DFT results

r2SCAN gives tetragonal ZnNi3 in #123 a lowest optical phonon at the zone centre (negative if imaginary) of 146.5 cm⁻¹.

PET-OMAD-S (machine-learned potential) gives orthorhombic In4As3Bi in #38 a lowest optical phonon at the zone centre (negative if imaginary) of 21.31 cm⁻¹.

rev-vdW-DF2 predicts that rhombohedral B3N2Sb in #155 has a lowest optical phonon at the zone centre (negative if imaginary) of -135.4 cm⁻¹.

PBEsol gives tetragonal CuAg2Mg in #139 (-1.2% equibiaxial strain in (110)) a lowest optical phonon at the zone centre (negative if imaginary) of 96.38 cm⁻¹.

PET-OMAD-S (machine-learned potential) gives orthorhombic SnIn2O5 in #63 a lowest optical phonon at the zone centre (negative if imaginary) of 84.67 cm⁻¹.

r2SCAN predicts that trigonal TiVSiC3 in #156 (+1.2% shear deformation between [11-20] and [1-100]) has a lowest optical phonon at the zone centre (negative if imaginary) of 107.3 cm⁻¹.

rev-vdW-DF2 gives monoclinic Al2S2IBr in #8 (+3.6% shear deformation between [010] and [100]) a lowest optical phonon at the zone centre (negative if imaginary) of 36.27 cm⁻¹.

PBEsol predicts that triclinic Ba3As2P4N8O6 in #2 (ε_[001] = -2.4%, uniaxial) has a lowest optical phonon at the zone centre (negative if imaginary) of 50.92 cm⁻¹, a mean electronic relative permittivity of 4.047 and a long-wavelength refractive index (mean over directions) of 2.012.

LDA gives NiAs-type NbS (ε_[1-100] = -2%, uniaxial) a lowest optical phonon at the zone centre (negative if imaginary) of 153.7 cm⁻¹.

PBEsol gives hcp Al (ε_[0001] = +1.6%, uniaxial) a lowest optical phonon at the zone centre (negative if imaginary) of 138.2 cm⁻¹.

HSE06 gives hexagonal Be3N2 (+2.4% biaxial strain parallel to (0001), zero out-of-plane strain) a lowest optical phonon at the zone centre (negative if imaginary) of 218.3 cm⁻¹.

PET-OMat-S (machine-learned potential) gives trigonal IrAgCs2Cl6 in #164 a lowest optical phonon at the zone centre (negative if imaginary) of 32.51 cm⁻¹.

SevenNet-l3i5 (machine-learned potential) gives trigonal InCuSb in #156 a lowest optical phonon at the zone centre (negative if imaginary) of 67.76 cm⁻¹.

r2SCAN+D3(BJ) predicts that cubic HfK2TeO6 in #225 (ε_[001] = +1.2%, uniaxial) has a lowest optical phonon at the zone centre (negative if imaginary) of 135.2 cm⁻¹, a mean electronic relative permittivity of 3.853, a long-wavelength refractive index (mean over directions) of 1.963 and a birefringence (extraordinary less ordinary index) of 0.005.

PET-MAD-S 1.6 (machine-learned potential) predicts that tetragonal Mg2TeH2 in #139 has a lowest optical phonon at the zone centre (negative if imaginary) of 86.77 cm⁻¹.

r2SCAN gives monoclinic In4N3As in #6 a lowest optical phonon at the zone centre (negative if imaginary) of 50.33 cm⁻¹.